Calculated properties

monoclinic ZrO2 (P21/c), Ge on Zr's site next to Nb on Zr's site, charge 0, spin 1/2, about C1 symmetry, nucleus: O with 1 Ge at 1.84 Å and 2 Zr at 2.07 to 2.17 Å, 1.84 Å from the atom with the most spin by r2SCAN on HSE06 geometries (remark: this charge is never the stable one) → quadrupole coupling eQVzz/h of ¹⁷O -3.76 MHz, net spin on the atom (in its Voronoi cell) 0.079 electrons
amorphous SiO2 with 4.1 F/nm², etch step (*O)SiF3 + H(g) → *O• + SiHF3(g) (H• breaking the last Si-O back bond, from the Si side; once the site has reacted with 2 HF), site with one Si atom initially bonded to three F (1.56, 1.57, 1.57 Å) and one O (1.60 Å), 1.45 nm² surface cell by rev-vdW-DF2//r2SCAN+rVV10 (remark: not checked against measurements; one patch of a glass that a learned potential made; one site of one small amorphous model; the surface is metastable, as it has a lower form) → adsorption energy before reaction (negative if bound) -0.08 eV
diamond-cubic Ge, gallium–sulfur defect pair (Ga_Ge–S_Ge), μ_tot(q = +1) = 0 μB, μ_tot(q = 0) = 1 μB by DD-r2SCAN (remark: depends on the cell's size; such values missed their lab check) → relaxation energy (charge +1, from the geometry of charge 0) 0.03 eV, Huang Rhys factor (charge +1, from the geometry of charge 0) 2.6, effective phonon energy (charge +1, along the +1/0 configuration coordinate) 13 meV, relaxation energy (charge 0, from the geometry of charge +1) 0.03 eV, Huang Rhys factor (charge 0, from the geometry of charge +1) 2.3, effective phonon energy (charge 0, along the +1/0 configuration coordinate) 12 meV
elementary step MoOCl3* → MoCl3* + O* on Al-covered Mo(110) with 14.3 preadsorbed Al atoms per nm², surface cell area 1.12 nm² by RPBE//rev-vdW-DF2 (remark: further bonds break past the saddle) → energy of the transition state relative to the gas-phase reactant -1.60 eV, energy of the transition state less that on the clean surface, both relative to the gas 1.12 eV
cubic GaP, zinc–zinc defect pair (Zn_Ga–Zn_Ga), charge -1, spin 1/2, about C2v symmetry, nucleus: P with 3 Ga at 2.34 to 2.36 Å and 1 Zn at 2.39 Å, 3.82 Å from the atom with the most spin, mean of 2 alike by PBEsol on HSE06 geometries (remark: probably depends on the cell's size; the isotropic part lacks core polarization; in a test radical the isotropic part was over 25% off the all-electron value) → isotropic ³¹P hyperfine coupling a 39.9 MHz, axial ³¹P hyperfine coupling b (A∥ = a + 2b) 26.6 MHz
thermal ALD of CuAl2 on Al/Cu-terminated θ-CuAl2(101) from Cu(acac)2, then Al(CH3)2Cl, then H2, doses: 10 Pa for 2 s then 100 Pa for 10 s then 100 Pa for 10 s, with 5 s purges, acac: acetylacetonate by a mean-field microkinetic model on RPBE//rev-vdW-DF2 (worse than guessing on published processes) (remark: this model missed its lab check; growth from the precursor alone may be false; the precursor already loosens a ligand as it lands; the model has no sink for the precursor's carbon, so any that stays limits growth; saturation is unsure, as dense layers rebuild the surface; no growth of CuAl2, with solid C favoured; that may be false, as this functional puts deposition too far uphill) → net Al growth per cycle (200 °C) 0.017 atoms/nm², net Cu growth per cycle (200 °C) 0.038 atoms/nm²
(001)-oriented polar orthorhombic HfO2 (space group Pca2_1) between short-circuited (110)-oriented molybdenum electrodes, 8 cation planes thick, bcc Mo strained to fit the film, abrupt single-domain model, polarization counted from cubic fluorite, with 1/2 N added for each outermost cation at its top interface, polarized toward the top interface by LDA on r2SCAN+rVV10 geometries (remark: not checked against measurements) → out-of-plane electric field in the film (negative if it opposes the polarization) -0.1 MV/cm
tetragonal PbZr0.5Ti0.5O3(001) thin film (space group P4mm) with gold (001) top and bottom electrodes shorted together, t = 17 cation planes, (Zr,Ti)O2 at both ends, ordered alloy, fcc Au electrode adopting the film lattice, abrupt interfaces, monodomain by HSE06 band edges on the r2SCAN+rVV10 line-up (remark: this method missed its lab check; sensitive to the k-mesh) → electron barrier (interface that the polarization points away from) 2.32 eV, electron barrier (interface that the polarization points toward) 1.10 eV, hole barrier (interface that the polarization points away from) 1.23 eV, hole barrier (interface that the polarization points toward) 2.44 eV
WO3 (amorphous), one Ar atom by r2SCAN on r2SCAN+rVV10 geometries (remark: not checked against measurements; a learned potential made the glass; its cells are open ones, with large voids; in some cells one of the path's saddles is unconfirmed, so the barrier may be too low, or counted from a lower form of the glass, or a lower path may be missing, or the top is approximate, as no saddle converged) → barrier to diffusion (highest point of the easiest path through the glass, relative to the lowest site, median over 3 cells) 0.14 eV
sinoite (Si2N2O), phosphorus–phosphorus defect pair (P_Si–P_Si), charge -1, spin 1/2, about C1 symmetry, nucleus: P with 1 O at 1.62 Å and 1 N at 1.73 Å, part of the defect and with the most spin by r2SCAN on HSE06 geometries (remark: this charge is never the stable one; the isotropic part lacks core polarization) → isotropic ³¹P hyperfine coupling a 368 MHz, axial ³¹P hyperfine coupling b (A∥ = a + 2b) 294 MHz
appearance of Cl⁺ from gaseous MoCl5(NH2) under electron impact (co-products: MoCl4(NH2) + 2 e⁻) by CCSD(T)//ωB97X-D3(BJ) (remark: not checked against measurements; some of this molecule's thresholds have a large triples correction) → thermochemical threshold energy at 0 K 14.12 eV
H-Si(110) surface with each top Si atom singly terminated, etch step (*Si)Si(OH)3 + H2O2(g) → *Si(OH) + Si(OH)4(g) (H2O2 breaking the last Si-Si back bond; once the site has reacted with 2 H2O), 1.25 nm² surface cell by r2SCAN+rVV10 (remark: may include the relief of strain in an etched pit) → length of the new Si-O bond in the product 1.67 Å